corundum (Al2O3), copper-magnesium pair (Cu(i)–Mg(Al)), minimum-energy configuration at every charge state by HSE06 (remark: not checked against measurements) => minimum principal component of the elastic dipole tensor for q = 0 (positive = expansive) 18.2 eV, second-largest principal component of the elastic dipole tensor for charge state 0 (positive if the defect expands the lattice) 18.2 eV, elastic dipole tensor, max. principal value (q = 0, > 0 for expansion) 28.1 eV
rutile O2Sn in P42/mnm, vacancy-zinc pair (V(O)–Zn(Sn)), minimum-energy configuration at every charge state by HSEsol (remark: not checked against measurements) => lowest principal elastic dipole moment at charge +2 and EF = Ev (positive sign: defect expands the lattice) -8.5 eV, second-largest principal value of the elastic dipole tensor Pij at q = +2 with the Fermi level at the valence band edge (positive sign for expansion) 9.6 eV, largest elastic dipole eigenvalue at charge +2, Fermi energy at the valence-band maximum (positive if the lattice expands) 10.7 eV